Calculated properties

Compound & Symmetry & Case & Theory & Remark & Result \\
\hline
TlCuCdTe2 & Pnma & - & r2SCAN meta-GGA & - & calculated E$_g$ 0.8 eV \\
Zr3NbN2 & Amm2 & (010) surface & DFT (PBEsol) & - & E$_{surf}$ 2.3 J m-2 \\
Re$_3$WC$_2$ & P3m1, no. 156 & - & r2SCAN meta-GGA & - & bulk modulus B$_0$ 400 GPa \\
LiNbTcBi & F-43m & carriers: holes & PBEsol, with the gap widened to HSE06's & - & ion-clamped dielectric constant (E$_g$ increased to the HSE06 value) 25.9; static relative permittivity ε$_r$ with the bandgap opened to match HSE06 56.8 \\
In8SnO8 & Fm-3m & - & r²SCAN, for the best-conducting or the mean polarisation & above a zero of ε1 at 0.72 eV that is too damped to count & energy of the first plasmon for the polarisation of highest conductivity or averaged over polarisations 12.35 eV \\
melilite-type Be$_2$Y$_2$SiO$_7$ & - & - & r2SCAN meta-GGA & without LO-TO splitting & highest-frequency Γ mode without LO–TO splitting 1023 1/cm \\
InMg$_2$N & P6$_3$/mmc, no. 194 & - & r2SCAN meta-GGA & - & V/N 17 Å^3/atom \\
SiO$_4$S & P2$_1$/c, no. 14 & - & r²SCAN+rVV10 & - & ΔH$_f$ -2.0 eV per atom \\
Cs$_2$Si$_2$Te$_5$(100) slab & P2$_1$3, no. 198 & - & r²SCAN+rVV10 & - & E$_{surf}$ 0.2 J m-2 \\
Ti3Se4 & P63/m & - & r²SCAN+D4 & the magnetic order is undecided & maximum on-site magnetic moment 0.24 μ_B; saturation magnetisation μ_0M_s 0.00 T; abs(P(E$_F$)) 3 %; energy of the lowest non-ferromagnetic order relative to the ferromagnetic state 0.0 meV per magnetic atom \\
GaLiO$_2$ & P4$_1$2$_1$2, no. 92 & - & HSE06 hybrid DFT & - & total magnetic moment per atom 0.0 μB/atom \\
As1 Br2 Y2 & R-3m & - & vdW-DF3-opt2 & - & V/N 28 Å^3/atom \\
InZn$_2$OF$_5$ & P2$_1$, no. 4 & - & r²SCAN+rVV10 & - & V/N 12 Å^3/atom \\
MoTe3O9 & P31c & - & r²SCAN+rVV10 & - & V/N 14 Å^3/atom \\
BiGa$_2$NaKSb$_7$ & Pmn2$_1$, no. 31 & - & r²SCAN+rVV10 & - & total magnetic moment per atom 0.0 μB/atom \\
HgTaO3 & P41212 & temperature: 300 & r2SCAN meta-GGA & - & r2SCAN Boltzmann-transport lattice thermal conductivity κ$_l$ along the best-conducting direction at 300 K 2.15 W/(m K); isotopically pure average lattice thermal conductivity at 300 K (r2SCAN, BTE) 1.80 W/(m K); r2SCAN BTE 4ph share of heat-carrying phonon scattering at T = 300 K 10.8 %; phonon mean free path at which the normalized cumulative κ$_L$ reaches 0.5 (BTE with r2SCAN, T = 300 K) 4.8 nm; lattice thermal conductivity along the a axis at 300 K from the Boltzmann transport equation with r2SCAN 1.62 W/(m K); b-axis κ$_l$ at T = 300 K obtained by solving the BTE with the r²SCAN functional 1.62 W/(m K) \\